{"formula": "reaction TiCpCl3(g) + 4/3 NH3(g) → TiN(s) + CpH(g) + 1/6 N2(g) + 3 HCl(g)", "xc": "rev-vdW-DF2", "remark": "this method missed its lab check, putting depositions too far uphill", "reaction energy from total electronic energies [eV]": 2.16, "reaction free energy at 200 °C with each gas at 1 bar [eV]": 0.72, "reaction free energy at 300 °C with each gas at 1 bar [eV]": 0.49, "reaction free energy at 400 °C with each gas at 1 bar [eV]": 0.27}
{"formula": "reaction SiCH3* + H* → CH4* + Si* on Si-terminated tetragonal MoSi2(112) precovered with 14.5 O per nm²", "case": "1.24 nm² cell", "xc": "harmonic transition-state theory on optB88-vdW//rev-vdW-DF2", "remark": "the same calculation in rev-vdW-DF2 missed its lab check on clean surfaces' barriers; the surface itself rearranges; the layer rearranges into a higher form than its reference, and a lower one may exist; the layer has a lower arrangement that the search missed; may include a further rebuilding of the surface", "log10(k_rev/s⁻¹) at 300 °C, per site at unit coverages": -4.6}